DFT results

| Crystal | Symmetry | Functional | Remark | Result |
|---|---|---|---|---|
| YAgP | P-6m2, No. 187 | HSE06 | - | elastic constant C13 44.64 GPa; elastic constant C33 139.3 GPa; elastic constant C44 53.07 GPa; Poisson's ratio (Hill average) 0.332; longitudinal speed of sound in a polycrystal 4.815 km/s; transverse speed of sound in a polycrystal 2.413 km/s |
| BeGeN2 | I-42d | PBEsol | - | elastic constant C13 139.6 GPa; elastic constant C33 344.2 GPa; elastic constant C44 196.9 GPa; Poisson's ratio (Hill average) 0.209; longitudinal speed of sound in a polycrystal 8.948 km/s; transverse speed of sound in a polycrystal 5.425 km/s |
| YAlGa | P-6m2, No. 187 | GAM | doubtful: it relaxed to a cell whose proportions differ from the given one's by over 8% | elastic constant C13 52.31 GPa; elastic constant C33 141.1 GPa; elastic constant C44 104.5 GPa; Drude plasma energy (mean over directions) 4.704 eV; Drude plasma energy (in the basal plane) 3.871 eV; Drude plasma energy (along c) 6.034 eV |
| SrCa2P2 | P-3m1 | PBEsol | - | elastic constant C13 31.48 GPa; elastic constant C33 49.02 GPa; elastic constant C44 35.76 GPa; Poisson's ratio (Hill average) 0.269; longitudinal speed of sound in a polycrystal 5.231 km/s; transverse speed of sound in a polycrystal 2.941 km/s |